We ran LDA on the (0001) surface of 4H-Ge (slab thickness 6.6 Å, H-passivated) and found that its ionization energy is 4.71 eV.
When a (100) slab of MgZn2Te3 (parent-cubic {110} orientation, with a thickness of about 11 Å) is calculated with PBE+D4, the E_vac − E_CBM is 3.33 eV.
When I substituting for S in rock-salt SrS (Fm-3m) (1 in 16) is calculated with PBEsol (remark: doubtful), the net spin magnetic moment per cell is 0.290 μ_B and the maximum spin magnetic moment on a single atom is 0.005 μ_B.
When the (100) surface of ScInN2 (C2/m) (13.7 Å film) is calculated with PBEsol, the computed Eg is 1.48 eV.
When a sheet of In3TeSeS (Cm) (3 layers) is calculated with PBE+D3(BJ), the nearest-neighbor distance averaged over all atoms is 2.645 angstrom, the thickness excluding van der Waals radii is 22.94 angstrom and the avg. interlayer spacing is 8.522 angstrom.
We ran PET-OMAD-S (machine-learned potential) on the (10-10) surface of Au2CuSn3 (P-3m1, no. 164) (film thickness 7.4 Å) and found that its surface energy per unit area is 0.71 J/m2.
When a freestanding sheet of InS (P63/mmc, no. 194) (4 monolayers) is calculated with HSE06, the E_vac − E_CBM is 4.43 eV.
We ran PBEsol on the (11-20) surface of LiVOS (R3m, no. 160) (film thickness 5.9 Å) (remark: doubtful: the cells may differ in a second way, such as a distortion that only some of them made, so their differences needn't come from the stated change) and found that its E_vac − E_CBM is 3.51 eV.
When In_Al in CoCuAl (F-43m, no. 216) (1 out of 8) is calculated with SevenNet-l3i5 (machine-learned potential), the energy of substitution is 0.94 eV.
When Sn_Sb in a sheet of BiSbTe3 (1 out of 4) is calculated with PW91 (remark: doubtful: the moment doesn't fit the electron count, so bands are partly filled on this k-mesh), the net spin magnetic moment per cell is 0.772 μ_B and the maximum spin magnetic moment on a single atom is 0.102 μ_B.
When Hf2ZrS3Se3 (Cm) is calculated with vdW-DF-C09, the cell volume per atom is 23.0 Å^3/atom.
We ran PET-OMAD-S (machine-learned potential) on PbSi3C3Sn (Pm, no. 6) and found that its Debye temperature ΘD from the average sound velocity is 294.7 K.